Ru in P6<sub>3</sub>/mmc, No. 194, C-Cl pair, with C interstitial and Cl substituting off-center for Ru,, pair at 2.46 Å in a cell of 96 lattice sites, no bridging host atoms, 5 Ru in the first shell of C, 3 in that of Cl; DFT (r2SCAN); displacement of Cl from the ideal lattice site: 0.65 Å